Simulation summary

Ru3Os (space group P63/mmc), (0001) surface; r²SCAN; work function Φ 5.14 eV
Nb2Ni3Si (space group P63/mmc), (10-10) surface; r²SCAN; work function Φ 4.26 eV
Sc2CuGa8 (space group P4/mmm), (113) surface; r2SCAN+rVV10; work function Φ 4.38 eV
intermetallic HfZnAl₂(111) surface (space group P4/mmm); r²SCAN; work function Φ 4.52 eV
Ba₂Ni₃N₂ (barium nickel nitride) (space group Aea2), (010) surface plane, spin polarization neglected; r²SCAN; work function Φ 2.18 eV
intermetallic CsAg(0001) surface (space group R3̄m); r²SCAN; work function Φ 1.93 eV
intermetallic La₂Cu₂Sn(301) surface (space group P4/mbm); r²SCAN; work function Φ 3.02 eV
Ni₃GaGe₂ (nickel gallium germanide) (space group P6/mmm), (112̄1) surface plane, spin polarization neglected; r²SCAN; work function Φ 4.68 eV
intermetallic CaPdSn(201) surface (space group Pnma); r²SCAN; work function Φ 3.49 eV
LiRhGe₄ (lithium rhodium germanide) (space group I4/mcm), (103) surface plane; r2SCAN+rVV10; work function Φ 3.99 eV
Rh₂InTe (rhodium indium telluride) (space group P2₁/c), (110) surface plane; r²SCAN; work function Φ 4.64 eV
intermetallic Nd₂Rh₄In₃(041) surface (space group Cmce); r²SCAN; work function Φ 3.69 eV
HoMgCd (space group P-62m), (30-31) surface; r²SCAN; work function Φ 3.51 eV
Zr3As (space group P42/n), (111) surface; r2SCAN+rVV10; work function Φ 3.74 eV
Ni₃B (nickel boride) (space group Pnma), (101) surface plane, spin polarization neglected; r2SCAN+rVV10; work function Φ 4.80 eV
Ti3GeN2 (space group P63/mmc), (10-10) surface; GGA-PBEsol; work function Φ 3.40 eV